First-principles data

Crystal, Symmetry, Method, Result
spinel Y2MgS4, -, HSEsol, V/N 24.1 A^3/atom
Na2AlIO6, Fm-3m, r2SCAN+rVV10, magnetization M 0.00 Bohr magnetons per atom